DFT results

At the r2SCAN with half a core hole level, an O atom (neighbours Ga at 1.89 Å (which has 4 O), Ga at 1.91 Å (4 O), Zn at 2.11 Å (4 O), Zn at 2.20 Å (4 O)) in amorphous Ga-Zn-O with Ga:Zn = 2:1 (defect-free, quenched sample 2, 1 eV broadening, energy scale calibrated to ZnO's measured peak) (remark: not checked against measurements; a learned potential made the glass) shows a cross section at the 1st of 2 maxima in the O K-edge NEXAFS spectrum of 1.36 Mb and an O K-edge absorption cross section at the 2nd of 2 peaks of 1.08 Mb.
At the r2SCAN with a full core hole level, an O atom (neighbours Ga at 1.82 Å (which has 4 O), Ga at 1.88 Å (4 O), Zn at 2.03 Å (5 O); 3.13 Å from the defect) at an O vacancy (charge 0; the missing O was bonded to 2 Ga and 1 Zn; nearest metals Ga at 1.6 Å, Ga at 1.9 Å, Zn at 2.6 Å, Ga at 3.0 Å and Ga at 3.1 Å) in amorphous In-Ga-Zn oxide (In:Ga:Zn = 1:2:1) (1 eV broadening, energy scale calibrated to ZnO's measured peak) (remark: not checked against measurements; a learned potential made the glass) shows a cross section at the 1st of 2 maxima in the O K-edge NEXAFS spectrum of 0.90 Mb and an O K-edge absorption cross section at the 2nd of 2 peaks of 0.93 Mb.
According to LAK with a full core hole on r2SCAN geometries, an O atom (neighbours Ga at 1.89 Å (which has 5 O), Ga at 1.89 Å (4 O), In at 2.10 Å (5 O)) in amorphous In-Ga-O with In:Ga = 1:1 (defect-free, quenched sample 6, 1 eV broadening, energy scale calibrated to ZnO's measured peak) (remark: not checked against measurements; a learned potential made the glass) has a cross section at the 1st of 2 maxima in the O K-edge NEXAFS spectrum of 1.03 Mb and an O K-edge absorption cross section at the 2nd of 2 peaks of 0.87 Mb.
According to r2SCAN with half a core hole, an O atom (neighbours In at 2.22 Å (which has 6 O), In at 2.22 Å (5 O), In at 2.25 Å (6 O), In at 2.29 Å (5 O); 2.43 Å from the defect) at an O vacancy (charge +2; the missing O was bonded to 3 In; nearest metals In at 2.3 Å, In at 2.4 Å, In at 2.4 Å, In at 3.2 Å and In at 3.5 Å) in amorphous In-Zn oxide (In:Zn = 5:1) (1 eV broadening, energy scale calibrated to ZnO's measured peak) (remark: not checked against measurements; a learned potential made the glass) has a cross section at the 1st of 2 maxima in the O K-edge NEXAFS spectrum of 1.50 Mb and an O K-edge absorption cross section at the 2nd of 2 peaks of 0.82 Mb.
At the LAK with a full core hole on r2SCAN geometries level, an O atom (neighbours Ga at 1.85 Å (which has 5 O), Ga at 1.93 Å (5 O), In at 2.18 Å (5 O)) in amorphous In-Ga-O with In:Ga = 1:2 (defect-free, quenched sample 1, 1 eV broadening, energy scale calibrated to ZnO's measured peak) (remark: not checked against measurements; a learned potential made the glass) shows a cross section at the 1st of 3 maxima in the O K-edge NEXAFS spectrum of 1.20 Mb, an O K-edge absorption cross section at the 2nd of 3 peaks of 0.44 Mb and a photoabsorption cross-section σ at the 3rd of 3 O K-edge peaks of 0.48 Mb.
According to r2SCAN with half a core hole, an O atom (neighbours Zn at 1.86 Å (which has 4 O), Zn at 1.88 Å (4 O), In at 2.03 Å (4 O)) in In-Ga-Zn oxide (amorphous, 5:1:6 metal atomic ratio) (defect-free, quenched sample 5, 1 eV broadening, energy scale calibrated to ZnO's measured peak) (remark: not checked against measurements; a learned potential made the glass) has an absorption cross-section at the only O K-edge peak of 1.26 Mb.
At the r2SCAN with half a core hole level, an O atom (neighbours Zn at 2.01 Å (which has 4 O), Zn at 2.04 Å (5 O), In at 2.12 Å (5 O), In at 2.15 Å (5 O); 2.12 Å from the defect) at an O vacancy (charge +2; the missing O was bonded to 1 In, 1 Ga and 2 Zn; nearest metals Zn at 1.8 Å, In at 2.1 Å, Zn at 2.5 Å, Ga at 2.7 Å and Zn at 3.1 Å) in In-Ga-Zn oxide (amorphous, 2:1:3 metal atomic ratio) (1 eV broadening, energy scale calibrated to ZnO's measured peak) (remark: not checked against measurements; a learned potential made the glass; includes a lasting rearrangement of the glass) shows a cross section at the 1st of 5 maxima in the O K-edge NEXAFS spectrum of 1.05 Mb, an O K-edge absorption cross section at the 2nd of 5 peaks of 0.60 Mb, a photoabsorption cross-section σ at the 3rd of 5 O K-edge peaks of 0.58 Mb, a σ_abs at the 4th of 5 O K-edge maxima of 0.71 Mb and a σ_abs at the 5th of 5 O K-edge maxima of 0.58 Mb.
At the LAK with a full core hole on r2SCAN geometries level, an O atom (neighbours In at 2.08 Å (which has 5 O), In at 2.11 Å (4 O), In at 2.15 Å (5 O); 2.4 Å from the defect) at an O vacancy (charge 0; the missing O was bonded to 4 In; nearest metals In at 1.7 Å, In at 2.1 Å, In at 2.2 Å, In at 2.4 Å and Ga at 3.4 Å) in In-Ga-Zn oxide (amorphous, 3:1:2 metal atomic ratio) (1 eV broadening, energy scale calibrated to ZnO's measured peak) (remark: not checked against measurements; a learned potential made the glass; includes a lasting rearrangement of the glass) shows a cross section at the 1st of 4 maxima in the O K-edge NEXAFS spectrum of 0.68 Mb, an O K-edge absorption cross section at the 2nd of 4 peaks of 0.71 Mb, a photoabsorption cross-section σ at the 3rd of 4 O K-edge peaks of 0.70 Mb and a σ_abs at the 4th of 4 O K-edge maxima of 0.41 Mb.
According to r2SCAN with a full core hole, an O atom (neighbours Ga at 1.81 Å (which has 4 O), Ga at 1.92 Å (3 O), In at 2.12 Å (5 O); 2.17 Å from the defect) at an O vacancy (charge 0; the missing O was bonded to 4 Ga; nearest metals Ga at 1.3 Å, Ga at 1.6 Å, Ga at 2.3 Å, Ga at 2.3 Å and Ga at 3.4 Å) in amorphous In-Ga oxide (In:Ga = 1:5) (1 eV broadening, energy scale calibrated to ZnO's measured peak) (remark: not checked against measurements; a learned potential made the glass) has a cross section at the 1st of 4 maxima in the O K-edge NEXAFS spectrum of 0.99 Mb, an O K-edge absorption cross section at the 2nd of 4 peaks of 0.99 Mb, a photoabsorption cross-section σ at the 3rd of 4 O K-edge peaks of 0.31 Mb and a σ_abs at the 4th of 4 O K-edge maxima of 0.30 Mb.
At the r2SCAN with half a core hole level, an O atom (neighbours Ga at 1.83 Å (which has 4 O), Ga at 1.86 Å (4 O), Ga at 1.92 Å (5 O)) in In-Ga-Zn oxide (amorphous, 2:3:1 metal atomic ratio) (defect-free, quenched sample 8, 1 eV broadening, energy scale calibrated to ZnO's measured peak) (remark: not checked against measurements; a learned potential made the glass) shows a cross section at the 1st of 2 maxima in the O K-edge NEXAFS spectrum of 1.46 Mb and an O K-edge absorption cross section at the 2nd of 2 peaks of 0.66 Mb.
At the LAK with a full core hole on r2SCAN geometries level, an O atom (neighbours Ga at 1.87 Å (which has 4 O), In at 2.09 Å (5 O), In at 2.21 Å (7 O), Zn at 2.44 Å (5 O)) in In-Ga-Zn oxide (amorphous, 1:1:2 metal atomic ratio) (defect-free, quenched sample 5, 1 eV broadening, energy scale calibrated to ZnO's measured peak) (remark: not checked against measurements; a learned potential made the glass) shows a cross section at the 1st of 2 maxima in the O K-edge NEXAFS spectrum of 0.55 Mb and an O K-edge absorption cross section at the 2nd of 2 peaks of 0.97 Mb.
At the r2SCAN with half a core hole level, an O atom (neighbours In at 2.03 Å (which has 6 O), In at 2.07 Å (5 O), In at 2.10 Å (6 O)) in amorphous In-Zn-O with In:Zn = 1:3 (defect-free, quenched sample 7, 1 eV broadening, energy scale calibrated to ZnO's measured peak) (remark: not checked against measurements; a learned potential made the glass) shows a cross section at the 1st of 3 maxima in the O K-edge NEXAFS spectrum of 0.88 Mb, an O K-edge absorption cross section at the 2nd of 3 peaks of 1.17 Mb and a photoabsorption cross-section σ at the 3rd of 3 O K-edge peaks of 0.44 Mb.
At the LAK with a full core hole on r2SCAN geometries level, an O atom (of a hydroxyl; neighbours Zn at 2.06 Å (which has 4 O), Zn at 2.07 Å (4 O), Zn at 2.09 Å (4 O); H at 0.970 Å; 0.97 Å from the defect) at interstitial H (charge +1; as a hydroxyl; nearest metals Zn at 2.4 Å, Zn at 2.5 Å, Zn at 2.5 Å, Zn at 2.6 Å and Zn at 2.7 Å) in amorphous In-Zn oxide (In:Zn = 1:5) (1 eV broadening, energy scale calibrated to ZnO's measured peak) (remark: not checked against measurements; a learned potential made the glass; includes a lasting rearrangement of the glass) shows a cross section at the 1st of 2 maxima in the O K-edge NEXAFS spectrum of 1.38 Mb and an O K-edge absorption cross section at the 2nd of 2 peaks of 0.52 Mb.
At the r2SCAN with a full core hole level, an O atom (neighbours Ga at 1.83 Å (which has 4 O), Ga at 1.83 Å (4 O), Zn at 1.90 Å (4 O)) in amorphous In-Ga-Zn oxide (In:Ga:Zn = 1:4:1) (defect-free, quenched sample 1, 1 eV broadening, energy scale calibrated to ZnO's measured peak) (remark: not checked against measurements; a learned potential made the glass) shows a cross section at the 1st of 2 maxima in the O K-edge NEXAFS spectrum of 1.53 Mb and an O K-edge absorption cross section at the 2nd of 2 peaks of 1.04 Mb.
According to r2SCAN with half a core hole, an O atom (neighbours Ga at 1.82 Å (which has 4 O), Ga at 1.88 Å (4 O), Zn at 1.96 Å (3 O); 2.97 Å from the defect) at an O vacancy (charge 0; the missing O was bonded to 1 In and 2 Zn; nearest metals Zn at 1.8 Å, In at 1.8 Å, Zn at 1.8 Å, In at 3.4 Å and In at 3.4 Å) in In-Ga-Zn oxide (amorphous, 1:3:2 metal atomic ratio) (1 eV broadening, energy scale calibrated to ZnO's measured peak) (remark: not checked against measurements; a learned potential made the glass) has a cross section at the 1st of 3 maxima in the O K-edge NEXAFS spectrum of 0.86 Mb, an O K-edge absorption cross section at the 2nd of 3 peaks of 1.17 Mb and a photoabsorption cross-section σ at the 3rd of 3 O K-edge peaks of 0.79 Mb.
At the r2SCAN with half a core hole level, the mean spectrum of 8 random O atoms in amorphous In-Ga-O with In:Ga = 2:1 (defect-free, quenched sample 2, 1 eV broadening, energy scale calibrated to ZnO's measured peak) (remark: not checked against measurements; a learned potential made the glass) shows a cross section at the 1st of 2 maxima in the O K-edge NEXAFS spectrum of 0.93 Mb and an O K-edge absorption cross section at the 2nd of 2 peaks of 0.90 Mb.